Calculated properties

Mg₂SiGeO₆ (R3, no. 146) was studied in HSE06@PBE, where its computed band gap equals 6.88 eV.
the Be₂MgAs₂(11-20) surface (P-3m1, no. 164) (film 11.3 angstroms in thickness) was studied in HSE06@PBE, where its computed band gap equals 1.38 eV.